- Cr₂PdTe₆ [P3̄1m], free-standing 2D crystal, 1 layer: HSE06 net magnetic moment μ 0.60 μ_B/atom
- GeSi₁₃C₂ [Cm], neutral v_Si (site 8 of 10), 32-atom cell: r2SCAN D(E) averaged from about 0.4 eV below to about 0.4 eV above EF 0.147 states/eV per atom
- BaMg₇Al₅ [Cm], neutral v_Al (next to 3 Al and 7 Mg), 26-atom cell, from the pure elements: r2SCAN defect formation energy 0.80 eV
- In₂MnTeO₈ [Cmmm], (010) facet, 10.4 Å film: r2SCAN+rVV10 VBM depth below vacuum 7.43 eV
- MgZn₅O₆ [C2/m]: HISS computed energy band gap 4.18 eV
- Li₅CaZn₅Sn [Cm]: SG4 (remark: doubtful: the cell and its end members may not have kept one structure) ΔH_mix relative to Ca₆Zn₅Sn (Immm) and Li₆Zn₅Sn (Immm) 40.55 meV atom⁻¹
- CoAu2Sn4 [P-1]: SevenNet-0 (machine-learned potential) V/N 22.4 Å³/atom
- V₂RhC [P6₃/mmc]: r2SCAN+SOC D(E) averaged from about 0.4 eV below to about 0.4 eV above EF 0.724 states/eV per atom
- TiMoAl₄ [I4̄m2], neutral v_Al (next to 8 Al and 4 Mo), 48-atom cell, from the pure elements: HSE06 (remark: doubtful: it includes the strain energy of another functional's geometry) defect formation energy 1.49 eV
- TaPtS₂Se₂ [P3m1], Nb_Ta, 1 in 4: r2SCAN+rVV10 substitutional energy -0.14 eV
- ScCu₃Ga₂ [P6₃/mmc]: r2SCAN D(E) averaged from about 0.4 eV below to about 0.4 eV above EF 0.345 states/eV per atom
- CoIr₂Ni₃GeSi₅ [Pmm2]: r2SCAN net magnetic moment μ 0.05 μ_B/atom
- Zr₆O₁₁ [Pmm2], Nb_Zr (site 3 of 6), 8.33% Nb: CAM-B3LYP computed gap between the highest occupied and lowest unoccupied levels 4.016 eV, net spin magnetization integrated over the cell 1 μB, maximum local spin moment 0.561 μB
- Sc3In3Al2N8 [P3m1], neutral In vacancy, 32-atom cell, from the pure elements: r2SCAN defect formation energy 6.04 eV
- W₄MoS₇Se₃ [Cm], neutral Wᵢ, 30-atom cell, from the pure elements: r2SCAN+rVV10 defect formation energy 4.25 eV
- La2YRh4Sb3 [P-4m2]: SG4 D(E) averaged from about 0.4 eV below to about 0.4 eV above EF 0.739 states/eV per atom